When a neutral titanium antisite on the iridium site in A15 IrTi3 (32-atom supercell, Ti-rich conditions) is calculated with r2SCAN meta-GGA, the defect formation energy is 0.78 eV.